According to RPBE on rescaled r2SCAN geometries, the Co-N pair (Co on Cu's site and interstitial N) in Cu (Fm-3m) (108-site supercell, 4.03 Å apart, sharing 1 host neighbour, N beside 6 Cu) (remark: not checked against measurements) has a binding energy (positive if they attract) of 0.019 eV.
At the r2SCAN+rVV10 level, a neutral O atom on As's site in clean (2×2)-reconstructed GaAs(111)A surface (1.66 nm² cell) (remark: includes a rearrangement of the surface) shows a Bader charge of the O atom (in the second atomic layer (a fourfold site)) of -1.30 e, a Bader charge of the O atom (in the second atomic layer (a threefold site)) of -1.29 e and a Bader charge of the O atom (in the fourth atomic layer) of -1.29 e.
According to PW6B95-D3(BJ)//ωB97X-D3(BJ), an intermediate of the gas-phase silylation Ir(hfac)(CO)2 + Si2H6 → Ir(SiH3)(CO)2 + SiH3OC(CF3)(CHC(CF3)(O)) (singlet, whose only reacting bonds are the old Ir-O and the new Ir-Si; hfac: hexafluoroacetylacetonate) (remark: not checked against measurements) has an enthalpy at 298 K relative to the separated reactants of -62.0 kJ/mol.
According to r2SCAN with a full core hole, an O atom (neighbours Ga at 1.87 Å (which has 4 O), Zn at 1.96 Å (4 O), Zn at 2.02 Å (4 O), Zn at 2.07 Å (4 O)) in amorphous InGaZnO4 of low density (5.53 g/cm³) (defect-free, quenched sample 7, 1 eV broadening, energy scale calibrated to ZnO's measured peak) (remark: such values missed their lab check; a learned potential made the glass) has an onset of the O K-edge absorption (where the cross-section reaches 0.25 Mb) of 532.71 eV, a centroid of the O K-edge absorption (over 528 to 548 eV) of 538.74 eV and a peak energy of the O K-edge absorption (the only peak) of 534.8 eV.
At the LAK ΔSCF on r2SCAN geometries level, a Ga atom (with a share of the trapped electrons; neighbours O at 1.89, 1.89, 2.02 and 2.16 Å; nearest metal In at 2.72 Å; 1.71 Å from the defect) at an O vacancy holding one H (charge -1; as H on metal; the missing O was bonded to 1 In and 3 Ga; nearest metals In at 1.5 Å, Ga at 1.7 Å, Ga at 2.1 Å, Ga at 2.7 Å and Ga at 3.0 Å) in amorphous indium gallium oxide with an atomic In:Ga ratio of 1:1 (remark: not checked against measurements; a learned potential made the glass; metals trap two of the electrons, and in HSE06 such forms are almost never as stable as charge +1; includes a lasting rearrangement of the glass; without the cell's charged background, about 0.2 eV higher per unit of positive charge) shows a core-level Ga 2p binding-energy shift (relative to its element's mean in the defect-free film) of -0.51 eV.
At the optB88-vdW//rev-vdW-DF2 level, the reaction Ir(cod)(Cp)* + O* → Ir(Cp)* + cyclo[CH(O)CH2CH2CHCHCH2CH2CH]* on Ir(211) (cod: 1,5-cyclooctadiene) (remark: the same calculation in rev-vdW-DF2 missed its lab check; an adsorbate's ring lies on the surface, and has nearly left its metal; the saddle is only one stage's, and another may be higher; the barrier may be far too high, as the path may not begin at the reactant's lowest pose; DFT didn't follow the whole path) shows an activation barrier from the separately adsorbed reactants of 3.42 eV.
At the HSE06 level, Sr on Al's site in InAl3As4 (P-43m) (an ordered alloy) (remark: a further charge may be stable; not checked against measurements) shows a highest stable charge of 0.00 e and a lowest stable charge of -1 e.
According to rev-vdW-DF2, subsurface interstitial F under the Si-terminated tetragonal MoSi2(112) surface (the most weakly bound atom of an adsorbed layer of 9.7 F atoms/nm² (8 per cell), with the others left on the surface, most stable site 2.15 to 4.3 Å deep) (remark: a whole plane shifted sideways, so it may depend on the slab's size) has a largest displacement of a host atom (in the cell, from all its F atoms together) of 1.42 Å and a strain energy of the host lattice (in the cell, from all its F atoms together) of 5.87 eV.
According to RPBE, Ar at the Mo(110)/bcc Ta(110) coincidence interface (one solute atom per 0.63 nm², matched at 9:8 surface cells, rotated by 19.5°, Ta strained by 1.1% and 1.1%) (remark: the same calculation in r2SCAN missed its lab check; an idealized interface, with no sites tried inside the Ta; an atom of the conductor has entered the other material) has a Rice-Wang change in the work of separation per solute atom (negative if embrittling) (solute on the Mo fracture surface) of -8.30 eV.
According to RPBE//rev-vdW-DF2, the surface step HCOOH* → HCO* + OH* on Rh (211) precovered by 1.7 (EtCp) per nm² (1.78 nm² cell) (remark: the clean surface's cell may differ in width) has an energy of the transition state less that on the clean surface, both relative to the gas of 0.00 eV.
According to rev-vdW-DF2 with HSE06 band edges, Pt on Y's site in YAl3N4 (Cm) (an ordered alloy, with the pure elements as reservoirs) (remark: not checked against measurements) has a formation energy with Fermi level in mid gap of 5.18 eV and a most stable charge with Fermi level in mid gap of 0.00 e.
At the r2SCAN level, interstitial H next to interstitial O in 4H-SiC (P63mc) (net spin 1 μB at charge 0 and 0 μB at charge -1, in a metastable form at charge 0) (remark: one charge is never the lowest (negative U); from an extrapolated curve; such values missed their lab check) shows a relaxation energy (charge 0, from the geometry of charge -1) of 0.38 eV and a Huang Rhys factor (charge 0, from the geometry of charge -1) of 5.0.